Computed values

crystal & space group & system & functional & remark & result & experiment \\
\hline
MgWPt₂ & P4/mmm, No. 123 & Cd_Mg, 1-in-8 replacement & r2SCAN-L & doubtful: it includes the strain energy of another functional's geometry & substitution energy 0.79 eV & - \\
TiTaV₂Ge₂ & P4mm, No. 99 & Sc_Ta, 1-in-4 replacement & HISS & - & density of states within about 0.4 eV of the Fermi level 0.310 states/eV per atom & - \\
CGeSi₃ & Imm2, No. 44 & - & PET-MAD-S 1.6 (machine-learned potential) & - & volume 15.9 Å³/atom & - \\
rhombohedral LaAlO₃ & - & - & HSEsol & - & computed widest gap near the Fermi level 5.230 eV; computed gap between filled and empty levels 5.230 eV & band gap 5.6 eV (perovskite) \\
Ta₃Mo₃C₅N & P2, No. 3 & - & r2SCAN & - & density 11.59 g/cm³; mean distance to the nearest neighbour 2.203 Å; lattice constant a 4.113 Å; lattice constant b 5.116 Å; lattice constant c 6.416 Å; β of the conventional cell 106.2 ° & - \\
HfRuFeGa & F4̄3m, No. 216 & - & HISS & - & density of states within about 0.2 eV of the Fermi level 0.406 states/eV per atom; spin polarisation near the Fermi level -86.17 %; largest spin moment on one atom 1.692 μB & - \\
PtGe2 & Pnnm & Mn substituting for Pt, 1 in 8 & PBEsol & - & density of states within about 0.4 eV of the Fermi level 0.402 states/eV per atom; spin polarisation near the Fermi level -3.05 %; net spin moment of the cell 2.309 μB; largest spin moment on one atom 2.237 μB & - \\
Ga₂AlPAs₂ & C2, No. 5 & Si_Al, 1-in-6 replacement & PET-MAD-S 1.6 (machine-learned potential) & - & substitution energy 1.15 eV & - \\
Pb₂SSe & Fmmm, No. 69 & - & PET-MAD-S 1.6 (machine-learned potential) & - & energy of formation -0.69 eV/atom & - \\
CrPt₆In & P4/mmm, No. 123 & Sn_In, 1-in-4 replacement & r2SCAN+rVV10 & doubtful: it includes the strain energy of another functional's geometry & substitution energy 0.20 eV & - \\
Pd₆AuZn₂ & Fmmm, No. 69 & - & PBEsol & - & volume 14.5 Å³/atom & - \\
Fe₅Sn₇ & I4mm, No. 107 & Al_Sn (site 1 of 3), 1-in-21 replacement & PBEsol+DMFT & - & largest lasting moment of a d shell in the paramagnet 1.658 μB; largest instantaneous moment of a d shell 2.246 μB & - \\
Nb₃CrAl₂C₂ & P3m1, No. 156 & neutral V_C (next to 6 Nb), 32-site supercell, all Δμ = 0 relative to the elemental phases & PET-MAD-S 1.6 (machine-learned potential) & - & defect formation energy 2.38 eV & - \\
Ge₇SiC₄ & P3m1, No. 156 & neutral V_C (site 4 of 4), 36-site supercell, all Δμ = 0 relative to the elemental phases & HSE06 & doubtful: it includes the strain energy of another functional's geometry & defect formation energy 1.14 eV & - \\
Ag25Ge2 & I4/mmm & middle pair & PBEsol & doubtful & density of states within about 0.4 eV of the Fermi level 0.262 states/eV per atom; interaction energy of the pair (negative for attraction) 0.031 eV & - \\
Zr₂TaSi₂ & P4/mbm, No. 127 & - & r2SCAN & - & elastic constant C33 242.8 GPa; elastic constant C44 133.9 GPa; Poisson's ratio (Hill average) 0.216; longitudinal speed of sound in a polycrystal 6.355 km/s; transverse speed of sound in a polycrystal 3.825 km/s; elastic Debye temperature 484.0 K & - \\